rubidium yttrium copper sulfide (RbY2CuS4) (space group #63), absolute temperature 300 K by r²SCAN => median free path (heat carriers) 38 nm, median speed (heat carriers) 2.5 km/s, median lifetime (heat carriers) 14 ps
pyrite-type PtN2, absolute temperature 300 K by r²SCAN => frequency below which heat is carried in 100 nm grains (50%) 158 cm-1, frequency below which heat is carried in 100 nm grains (90%) 524 cm-1
GaS2 (space group P-1) by r²SCAN+rVV10 => calculated least direct gap 1.43 eV
CrPSe2S2 (space group C2/m), at 300 K by r²SCAN+rVV10 => frequency below which heat is carried in 100 nm grains (50%) 52 cm-1, frequency below which heat is carried in 100 nm grains (90%) 124 cm-1
CuHPO4 (space group R-3) by r²SCAN and HSE06 => static dielectric constant 4.8
calcium niobium nitride (Ca2NbN3) (space group #36), absolute temperature 300 K by r²SCAN => median free path (heat carriers) 68 nm, median speed (heat carriers) 3.9 km/s, median lifetime (heat carriers) 15 ps
PtSe2O5 (space group C2/c), at 600 K by r²SCAN+rVV10 => median speed (heat carriers along the best direction) 1.5 km/s, median lifetime (heat carriers along the best direction) 4.3 ps
cobalt chromium selenide (CoCrSe2) (space group #25), absolute temperature 600 K by r²SCAN+rVV10 (remark: metallic, and in good metals electrons carry most of the heat; the lattice part leaves out scattering by electrons, so may be too high) => lattice thermal conductivity within one 100 nm grain (a) 3.9 W/(m K), lattice thermal conductivity within one 100 nm grain (b) 4.0 W/(m K), lattice thermal conductivity within one 100 nm grain (c) 0.54 W/(m K)
PbAlIO6 (space group #149), absolute temperature 300 K by r²SCAN => lattice thermal conductivity 5.3 W/(m K), isotopically pure lattice thermal conductivity 5.3 W/(m K), lattice thermal conductivity in 100 nm grains 4.1 W/(m K), lattice thermal diffusivity 2.4 mm²/s, isochoric heat capacity 2.22 MJ/(m³ K), heat capacity weighted anharmonic linewidth percent of frequency 1.2
sodium platinum sulfide (Na2PtS2) (space group #36), electrons in the conduction band by r²SCAN with spin–orbit coupling => highest power factor over relaxation time (300 K) 18 ×10¹⁰ W/(m K² s), highest power factor over relaxation time (600 K) 52 ×10¹⁰ W/(m K² s), highest power factor over relaxation time (900 K) 86 ×10¹⁰ W/(m K² s)
potassium copper thorium sulfide (K2Cu2ThS4) (space group #12) by r²SCAN => highest polar longitudinal frequency 308 cm-1
copper manganese indium sulfide (CuMnIn4S8) (space group #160) by r²SCAN => rms displacement along one axis at 298 K (Cu) 0.122 Å, rms displacement along one axis at 298 K (Mn) 0.101 Å, rms displacement along one axis at 298 K (In) 0.104 Å, rms displacement along one axis at 298 K (S) 0.099 Å
inverse spinel MgGa2O4 (space group #74), absolute temperature 300 K by r²SCAN => lattice thermal conductivity 30 W/(m K), isotopically pure lattice thermal conductivity 30 W/(m K), lattice thermal conductivity in 100 nm grains 12 W/(m K), lattice thermal diffusivity 10 mm²/s, isochoric heat capacity 2.99 MJ/(m³ K), heat capacity weighted anharmonic linewidth percent of frequency 1.1 [expt.: MgGa2O4 (spinel, Fd-3m): thermal conductivity 16.26 W/(m K) (single crystal, 298 K)]
yttrium scandium indium sulfide (Y2ScInS6) (space group #146), absolute temperature 300 K by r²SCAN => median free path (heat carriers) 43 nm, median speed (heat carriers) 2.4 km/s, median lifetime (heat carriers) 14 ps
RbBSe3 (space group #14) by r²SCAN+rVV10 => energy above hull 0.0 meV/atom, cohesive energy 3.71 eV/atom, density 4.19 g/cm³
SrCa3Ti4O12 (space group Pm), holes by r²SCAN with spin–orbit coupling => Seebeck coefficient at 300 K (doping 1e+18 per cm³) 736 μV/K, Seebeck coefficient at 300 K (doping 1e+19 per cm³) 538 μV/K, Seebeck coefficient at 300 K (doping 1e+20 per cm³) 342 μV/K, Seebeck coefficient at 300 K (doping 1e+21 per cm³) 164 μV/K